DFT results

r²SCAN+rVV10 predicts that MoO2Cl2 adsorbed on a full inhibitor layer of 1,3-diisopropylimidazol-2-ylidene (bound by IiPr + H* → C9H17N2*; 0.7 per nm²) on amorphous SiO2 surface bearing 4.1 OH groups per nm² (1.45 nm² cell) (remark: not checked against measurements; one patch of a glass that a learned potential made; the slab has a lower form) has a molecular adsorption energy (negative if bound) of -1.64 eV.
PBEsol ΔSCF on r²SCAN+rVV10 geometries predicts that a surface Ru atom (bonded to 6 Al and 4 Ru, and to C of the adsorbate; level with the adsorbate-free surface's top heavy atom; one of 2 alike) beside reacted CF (split into C (on Al and Ru) and F (on Al and Ru)) on bare RuAl (110) substrate (coverage 1.00 per nm²) (remark: its lab check passed, but had no case like this; its calibration, in a metal, may not carry over; other products may be lower) has a core-level Ru 3d5/2 binding energy (from the Fermi level, calibrated to one measured line) of 279.15 eV.
r²SCAN (VASP) gives B on Ga's site at the intrinsic stacking fault on (111) in GaAs (space group F-43m, cubic) (charge 0) a relaxation volume (far from the fault) of -21.1 Å³.
r²SCAN+rVV10 predicts that a shorted capacitor of tetragonal (P4mm) PbTiO3 (001) between Pt(001) electrodes (17 cation planes thick, ending in TiO2, fcc Pt strained to fit the film, abrupt single-domain model, with Sn in place of all the outermost cations at its top interface, polarized toward the top interface) (remark: not checked against measurements; carriers spilled into the film in r2SCAN+rVV10, so barriers and fields reflect a pinned band edge, not the interface) has an out-of-plane zero-field polarization of the structure in the film's middle of 104.6 μC/cm² and an electric displacement field in the film's middle of 106.8 μC/cm².
B2GP-PLYP-D3(BJ)//ωB97X-D3(BJ) predicts that O⁻ production by DEA to gas-phase HNCO with HNC as the neutral fragment (parent molecule: isocyanic acid) (remark: not checked against measurements) has a thermochemical threshold energy at 0 K of 4.40 eV.
LAK on r²SCAN geometries gives an In atom (bonded to 5 O at 2.06 to 2.19 Å) in amorphous In-Ga-Zn oxide (In:Ga:Zn = 2:1:1) (defect-free, quenched sample 2) (remark: such values missed their lab check, which had only other elements; a learned potential made the glass) a quadrupole coupling C_Q of ¹¹⁵In of -184 MHz.
r²SCAN ΔSCF on r²SCAN+rVV10 geometries gives a C atom (bonded to H, 2 C and Mg; one of 2 alike) of intact adsorbed MgCp2 on bare (110)-oriented molybdenum surface (coverage 0.89 per nm²) (remark: not checked against measurements; partly dissociated, with a bond stretched by over 18%) a core-level C 1s binding-energy shift (relative to C bonded to H, 2 C and Mg in gaseous MgCp2, after adding the adsorbate-free surface's work function) of -1.10 eV, an initial-state part of the C 1s shift (relative to C bonded to H, 2 C and Mg in gaseous MgCp2, after adding the adsorbate-free surface's work function) of 1.40 eV and a final-state (screening) part of the C 1s shift (relative to C bonded to H, 2 C and Mg in gaseous MgCp2, after adding the adsorbate-free surface's work function) of -2.50 eV.
r2SCAN gives an H atom (of a hydroxyl; nearest O at 0.974 and 1.96 Å; its O has Ga at 2.00 Å (which has 5 O), In at 2.16 Å (5 O)) at interstitial H (charge -1; as a hydroxyl; nearest metals Ga at 2.5 Å, Ga at 2.7 Å, In at 2.7 Å, Ga at 3.3 Å and Zn at 3.3 Å) in low-density a-InGaZnO4 (ρ = 5.24 g/cm³) (remark: such values missed their lab check, which had only other elements; a learned potential made the glass; metals trap two of the electrons, and in HSE06 such forms are almost never as stable as charge +1; includes a lasting rearrangement of the glass) a quadrupole coupling C_Q of ²H of 0.265 MHz and a field-gradient asymmetry η of 0.06.
RPBE//rev-vdW-DF2 gives the reaction SiC* → C* + Si* on Si-terminated MnP-type RhSi(011) (axes b < a < c) (remark: the surface itself rearranges) an activation barrier from the adsorbed reactant of 0.10 eV.
RPBE//rev-vdW-DF2 predicts that the reaction Ru(EtCp)* + H* → Ru* + EtCpH* on Ru(10-11) (EtCpH: 1-ethylcyclopentadiene) (remark: the saddle is only one stage's, and another may be higher; DFT didn't follow the whole path) has an activation barrier from the separately adsorbed reactants of 2.83 eV.
r²SCAN+rVV10 predicts that benzaldehyde adsorbed on bare Cu(111) (coverage 1.14 per nm², intact) has a deformation energy of the surface of 0.15 eV, a deformation energy of the adsorbate of 0.38 eV, an interaction energy of the deformed adsorbate and surface of -1.57 eV and a nonlocal dispersion term of the adsorption energy of -0.76 eV.
scalar-relativistic r²SCAN predicts that a pair of neutral Kr and Hg atoms in vacuum (lowest electronic state found) has a highest occupied orbital energy (0.8 Å apart) of -2.55 eV, a highest occupied orbital energy (0.9 Å apart) of -2.91 eV, a highest occupied orbital energy (1 Å apart) of -3.16 eV, a highest occupied orbital energy (1.1 Å apart) of -3.34 eV, a highest occupied orbital energy (1.2 Å apart) of -3.45 eV and a highest occupied orbital energy (1.3 Å apart) of -3.53 eV.